r2SCAN meta-GGA gives cubic silver metaantimonate (No. 201) a formation energy of -1.10 eV per atom.
r2SCAN+rVV10 gives monoclinic Cs7Ga9S16 (No. 3) a density of 3.62 g/cm³, an energy above competing phases of 68 meV/atom and a cohesive energy of 3.71 eV/atom.
r2SCAN meta-GGA predicts that a (010)-oriented orthorhombic NbGaGe surface (No. 43) has a work function of 3.81 eV.
r2SCAN meta-GGA predicts that orthorhombic lead tetraborate (No. 31) has a magnetic moment of 0.00 μB per atom.
HSE06 hybrid DFT gives triclinic SrTh4(AsO4)6 (No. 1) a calculated least direct gap of 6.19 eV.
r2SCAN meta-GGA gives monoclinic BeGa2O4 (No. 9) a volume of 11.2 Å³ per atom.
r2SCAN meta-GGA gives rhombohedral disodium peroxide (No. 166) a calculated band gap of 0.00 eV.
r2SCAN meta-GGA predicts that CaCoZr2O6 (R-3) (remark: the magnetic order is undecided) has a magnetic moment of 0.30 μB per atom.